crystal, space group, case, functional, remark, surface energy [J/m2], experiment
Sc4ZrRh, C2/m, "(110) surface, 12.6 Å film", r2SCAN, -, 1.58, -
BiInAg (110) surface, F-43m, 7.2-Å-thick slab, r²SCAN+SOC, -, 0.39, -
TaTi5 (10-10) surface, P-62m, 4.3-Å-thick slab, HSE06, doubtful: it includes the strain energy of another functional's geometry, 2.04, -
Mg3Pt7, C2/m, "(100) surface, 6.9 Å film", PBEsol, -, 1.64, -
NiPdCo3 (11-20) surface, R3m, 8.9-Å-thick slab, r2SCAN, doubtful: it includes the strain energy of another functional's geometry, 1.99, -
MgAgCl3, P-31m, "(10-10) surface, 5.7 Å film", PBEsol, -, 0.30, -
SnNiHf4 (101) surface, P4/mcc, 4.2-Å-thick slab, vdW-DF3-opt2, doubtful: it includes the strain energy of another functional's geometry, 1.78, -
NiPdCo2 (100) surface, I-4m2, 3.6-Å-thick slab, r2SCAN, -, 2.10, -
Zn2TlCsSb2 (11-20) surface, P-3m1, 6.8-Å-thick slab, PBEsol, -, 0.39, -
TaAs2 (001) surface, I4/mmm, 8.5-Å-thick slab, r2SCAN, -, 0.45, -
AlYCO (11-20) surface, P6_3mc, 3.4-Å-thick slab, HSE06, -, 1.42, -
Au2MnMg (110) surface, P4/mmm, 11.3-Å-thick slab, BLYP, doubtful: it includes the strain energy of another functional's geometry, 0.76, -
Ag5Pt7 (001) surface, C2/m, 13.7-Å-thick slab, r2SCAN, -, 1.35, -
Al5Ni2Rh2Ir (110) surface, P4/mmm, 4.2-Å-thick slab, r2SCAN, -, 2.00, -
RhCrTi2 (110) surface, P4/mmm, 4.2-Å-thick slab, HSE12, doubtful: it includes the strain energy of another functional's geometry, 2.58, -
InZnScY (110) surface, F-43m, 7.5-Å-thick slab, HSE12s, doubtful: it includes the strain energy of another functional's geometry, 1.12, -
Zr4C2SbS (11-20) surface, P-6m2, 8.5-Å-thick slab, PBEsol, -, 2.15, -
ZnBeS2 (100) surface, Pna2_1, 12.4-Å-thick slab, r2SCAN, -, 0.55, -
InMgLi2 (110) surface, Fm-3m, 7.0-Å-thick slab, PBEsol, -, 0.77, -
CuRhSe4 (100) surface, P2/m, 19.2-Å-thick slab, HSE06, doubtful: it includes the strain energy of another functional's geometry, 0.50, -
Bi2Ge2O7 (110) surface, C2/m, 17.0-Å-thick slab, HSE06, -, 0.40, -
MgO (11-20) surface, P6_3mc, 4.9-Å-thick slab, vdW-DF, doubtful: it includes the strain energy of another functional's geometry, 1.54, "MgO (Fm-3m): mean surface energy 1.04 J/m² (powder, smoke particles, heat of solution)"
Pt3Co (110) surface, Pmmm, 8.8-Å-thick slab, HSE06, doubtful: it includes the strain energy of another functional's geometry, 1.52, -
SnNiRhLaSb (100) surface, P4/nmm, 6.6-Å-thick slab, r²SCAN+rVV10, doubtful: it includes the strain energy of another functional's geometry, 1.39, -
BaNiGe, Cmce, "(001) surface, 11.6 Å film", MACE-MPA-0 (machine-learned potential), -, 0.85, -
Nb2Sn3, Cmce, "(001) surface, 7.1 Å film", HSE06, doubtful: it includes the strain energy of another functional's geometry, 1.48, -
AgAuTe, C2/m, "(001) surface, 22.2 Å film", SCAN+rVV10, doubtful: it includes the strain energy of another functional's geometry, 0.46, -
VZr2C (11-20) surface, P6_3/mmc, 8.0-Å-thick slab, r2SCAN, "doubtful: the cell, or its vacuum, may be too small for this result", 1.64, -
Al3Ni2Ta (110) surface, P4/mmm, 6.1-Å-thick slab, HISS+SOC, doubtful: it includes the strain energy of another functional's geometry, 2.16, -
LuFrS2 (11-20) surface, R-3m, 6.0-Å-thick slab, sX-LDA, doubtful: it includes the strain energy of another functional's geometry, 0.74, -
GaCu2Zr (110) surface, Fm-3m, 8.7-Å-thick slab, r²SCAN+SOC, -, 1.71, -
InTi6Sb2 (10-10) surface, P-62m, 6.3-Å-thick slab, MACE-MPA-0 (machine-learned potential), -, 1.33, -